DFT results

compound; space group; system; functional; remark; result
dissociation of adsorbed Cp into adsorbed cyclo[CCHCHCHCH] and an adsorbed H atom on the Al-terminated Al₃Ti(110) surface; -; -; r2SCAN+rVV10//rev-vdW-DF2; the same calculation in rev-vdW-DF2 missed its lab check; Ea from the adsorbed reactant 1.00 eV
lithium–cesium neutral-atom pair in isolation; -; lowest-energy state found, with respect to the isolated atoms; scalar-relativistic CCSD(T); "not checked against measurements; less sure, as one determinant describes the pair poorly"; "interatomic potential at 2 Å 2.113 eV; interatomic potential at 2.2 Å 1.181 eV; interatomic potential at 2.4 Å 0.581 eV"
W-for-Ti substitution at the (011) twin interface in TiSi₂ with the C54 structure; -; one solute atom per 1.13 nm², Miller indices for the setting with short a, intermediate b and long c; PBEsol; not checked against measurements; ΔE_seg for the lowest-energy segregation site, bulk TiSi₂ substitutional reference (negative = attractive) 0.09 eV
a-InGaZnO₄ at a low density of 5.24 g/cm³; -; O atom (neighbours Ga at 1.83 Å (which has 4 O), Ga at 1.89 Å (5 O), Ga at 1.95 Å (5 O)), pristine, quenched model 1, 1 eV broadening, energies calibrated against the measured ZnO peak; LAK with a full core hole on r2SCAN geometries; "such values missed their lab check; a learned potential made the glass"; "O K-edge absorption onset at a cross section of 0.25 Mb 532.86 eV; centroid energy of the O K-edge absorption spectrum between 528 and 548 eV 539.20 eV; location of the 1st of 3 maxima in the O K-edge absorption cross-section 535.1 eV; O K-edge absorption peak energy (2nd of 3 peaks) 539.4 eV; O K-edge absorption peak energy (3rd of 3 peaks) 541.6 eV"
h-BN; P63/mmc; interstitial W; DD-RSH-CAM; "a lower state may be missing; this method missed its lab check"; "upper limit of the stable charge-state range 3 e; minimum stable charge state -1 e"
nitrogen–lanthanum neutral-atom pair in isolation; -; lowest-energy state found, with respect to the isolated atoms; scalar-relativistic r2SCAN; not checked against measurements; "interatomic potential at 0.5 Å 775.3 eV; interatomic potential at 0.6 Å 440.4 eV; interatomic potential at 0.7 Å 266.3 eV"
monoclinic HfO2; P21/c; Cd on Hf's site, net spin 2 μB at charge +2 and 1 μB at charge +1; HISS; "the same atoms are lower as another defect; the carrier changes its orbital on the way; the host also self-traps holes; such barriers missed their lab check, and real ones can be far lower"; nonradiative hole capture barrier in the Marcus approximation, charge state +1 before capture 0.06 eV
F-terminated Si(100)-(2×1), one F per dimer atom; -; "etch step (*Ge)(*Si)SiF2 → the surface without it + SiF2(g) (SiF2 leaving; once the site has reacted with 1 F2; Ge in place of one of the site's Si neighbours), 1.18 nm^2 surface supercell"; HSE06-D3(BJ)//r2SCAN+rVV10 with a ωB97M-V cluster correction; not checked against measurements; reaction energy with the adsorbed products as the final state 2.53 eV